Calculated properties

Q: What does r²SCAN give for KSi2BO6 [P1]?
A: The magnetic moment is 0.00 μB per atom.

Q: What does r²SCAN give for Li2Sr3FeN3 [Pmmm, orthorhombic]?
A: The ΔH_f is -0.61 eV per atom.

Q: What does r²SCAN give for Li4Mn3H2S6 [C2, monoclinic]?
A: The mean atomic volume is 18.1 Å^3/atom.

Task: estimate the r²SCAN result for KAg5Nb2O8 [P-4, tetragonal].
Answer: mass density 5.46 g cm⁻³, ΔE vs. competing phases 133 meV/atom and cohesive energy E_c 4.62 eV per atom

Task: estimate the GGA-PBE result for LuCuSn [P63mc].
Answer: calculated bandgap energy 0.00 eV

Q: What does r²SCAN+rVV10 give for TlCuTe4 [P212121, orthorhombic]?
A: The ΔH_f is -0.10 eV per atom.

Q: What does r²SCAN+rVV10 give for YBiSe3 [R3m, rhombohedral]?
A: The magnetic moment is 0.00 μB per atom.

Q: What does r²SCAN give for Mg3Co5Ni4B6 [P2, monoclinic]?
A: The mass density is 6.25 g cm⁻³, the ΔE vs. competing phases is 10 meV/atom, the cohesive energy E_c is 4.98 eV per atom and the D(E_F) is 0.27 per eV per atom.